- Ta4Co5 (space group I4/mmm, no. 139): SevenNet-0 (machine-learned potential) shear modulus (Hill average) 56.07 GPa, Young's modulus (Hill average) 155.8 GPa, elastic constant C11 322.8 GPa, elastic constant C12 175.5 GPa, elastic constant C13 209.7 GPa, elastic constant C33 271.1 GPa
- WV2MoSe8 (space group Cm): MACE-MPA-0 (machine-learned potential) (remark: doubtful: it includes the strain energy of another functional's geometry) energy of formation -0.6 eV/atom
- Hf2ZrTaS8 (space group Cm, no. 8), N on the S site (NS) (site 6 of 8), sublattice concentration 1/16: optB88-vdW (remark: doubtful: it includes the strain energy of another functional's geometry) substitution energy 0.3 eV
- B4P2AsSb (space group P-4m2), neutral As vacancy, 32-atom cell: DFT (LDA) net spin moment of the cell 0.915 μB, largest spin moment on one atom 0.034 μB
- Ti3Te (space group Pm-3n), neutral B interstitial, 32-atom cell, Ti-rich: r2SCAN+SOC (remark: doubtful: it includes the strain energy of another functional's geometry) defect formation energy 1.8 eV
- La2ZnVO6 (space group R-3), (11-20) surface, 8.4 Å film: hybrid DFT (HSE06) (remark: doubtful: the result may have an error that comes from the set-up or the analysis) largest spin moment on one atom 0.815 μB
- HfCu4Zn4(100) (space group I4/mmm, no. 139), 8.4 Å thin film: vdW-DF2 (remark: doubtful) density of states within about 0.2 eV of the Fermi level 0.376 states/eV per atom
- RhPdAs, thin film exposing the (100) face, thickness t ≈ 8 Å (ordered-cell indices), Cu substitution at the outermost Rh sites: hybrid DFT (HSE06) density of states within about 0.2 eV of the Fermi level 0.373 states/eV per atom